Within r2SCAN+rVV10, NdAsO3 (P21/m) is found to have an atomic volume of 13.4 A^3/atom.

Within r2SCAN, Be2Nb2O7 (P-1) is found to have an atomic volume of 10.4 A^3/atom.

InGeSiP (Pmn21, no. 31) was studied in r2SCAN+rVV10, where its atomic volume equals 23.1 A^3/atom.

W2TeSeS2 (Amm2, no. 38) was studied in r2SCAN+rVV10, where its atomic volume equals 20.9 A^3/atom.

Within r2SCAN, AuZnAgSiTe4 (I-4, no. 82) is found to have an atomic volume of 29.5 A^3/atom.

CdTl2SiTe4 (I-42m, no. 121) was studied in r2SCAN, where its atomic volume equals 32.7 A^3/atom.

InSiTe3 (R-3, no. 148) was studied in r2SCAN+rVV10, where its atomic volume equals 31.3 A^3/atom.

ZnGeF6 (R-3, no. 148) was studied in r2SCAN, where its atomic volume equals 11.8 A^3/atom.

Within r2SCAN, Hf2CN (I41/amd) is found to have an atomic volume of 12.1 A^3/atom.

Within r2SCAN, CuZn2Au3Si2Te8 (P-4) is found to have an atomic volume of 28.6 A^3/atom.

Pb2Ba3Si3O11 (P-6, no. 174) was studied in r2SCAN, where its atomic volume equals 17.5 A^3/atom.

Within r2SCAN, MgSc2B6 (Cmmm, no. 65) is found to have an atomic volume of 9.9 A^3/atom.